Crystal, Symmetry, Case, Functional, Result
Nb1 O4 Ti1, Pc, -, r²SCAN+U, formation energy -3.1 eV per atom
YBe3O3F3, R3, "temperature: 300, grain: 20", Boltzmann equation in r²SCAN, "mean lattice thermal conductivity at 300 K by the Boltzmann equation in r2SCAN 9.68 W/(m K); lattice thermal conductivity in its worst direction at 300 K by the Boltzmann equation in r2SCAN 6.66 W/(m K); ratio of the best direction's lattice thermal conductivity to the worst's at 300 K by the Boltzmann equation in r2SCAN 1.68; mean width of the phonons, as a share of their frequency, at 300 K by the Boltzmann equation in r2SCAN 1.39 %; share of the lattice thermal conductivity that is tunnelling between modes at 300 K by the Boltzmann equation in r2SCAN 3.88 %; mean lattice thermal conductivity in r2SCAN at 300 K in grains of 20 nm 5.2 W/(m K)"
half-Heusler ScNiBi, F-43m, "temperature: 300, bands: hse06, carriers: holes, doping: 19", strained cells' stresses (r²SCAN), "longitudinal modulus, as AMSET was given it 181 GPa"
N1 O7 Sc8, R-3m, -, DFT-r2SCAN, net magnetic moment 0.0 μB per atom
Al4 As2 S3, Pna21, -, r²SCAN+rVV10, formation energy -0.9 eV per atom
Co1 Ni1 Ta1 Ti1, F-43m, -, DFT-r2SCAN, calculated band gap 0.0 eV
magnesium sulfide (MgS), F-43m, -, DFT-HSE06, net magnetic moment 0.0 μB per atom
IrCuSb, P63/mmc, -, r²SCAN+rVV10, formation energy 0.3 eV per atom
Al8 Be1 O16 Zn3, P63mc, -, an optimally tuned hybrid with spin-orbit coupling, calculated band gap 7.8 eV
Mg6NbO8, Cmmm, -, "an independent-particle absorption spectrum (r²SCAN, shifted to G0W0's gap)", calculated height of the onset of absorption above the band gap 2.19 eV; birefringence at 589 nm 0.272; refractive index at 589 nm 1.87
LaZn3AlTi3O12, R-3, -, DFT-HSE06, net magnetic moment 0.0 μB per atom
Al1 As2 Ge2 Li1 Si5, C2/m, -, Boltzmann equation in the hybrid HSE06, "share of the lattice thermal conductivity that is tunnelling between modes at 300 K by the Boltzmann equation in HSE06 1.79 %; ratio of the lattice thermal conductivity in HSE06 at 300 K in the best direction to that in the worst 5.9; lattice thermal conductivity in HSE06 at 300 K in the worst direction 3.29 W/(m K); mean width of the phonons, as a share of their frequency, in HSE06 at 300 K 1.0 %; mean lattice thermal conductivity at 300 K by the Boltzmann equation in HSE06 13.79 W/(m K)"
N4 W2 Zr1, P-31m, (10-12) slab, DFT-r2SCAN, surface energy 2.3 J/m²
Au6 Ba1 In4, P-6, -, DFT-r2SCAN, bulk modulus 76 GPa
Cu2 In3 Pt3, Cmcm, -, DFT-r2SCAN, root-mean-square Fermi velocity 8.44 10⁵ m/s; plasma frequency along a 6.00 eV; plasma frequency along b 6.12 eV; plasma frequency along c 4.71 eV
Be8 Ni11 Ti1, P4/mmm, -, DFT-r2SCAN, formation energy -0.5 eV per atom